Simulation summary

Compound	Functional	Remark	E_TS − E_IS, with the adsorbed reactant as initial state [eV]
CHNH* → CH* + NH* on Si-terminated IrSi(011) (lattice parameters b < a < c)	optB88-vdW//rev-vdW-DF2	the same calculation in rev-vdW-DF2 missed its lab check	1.72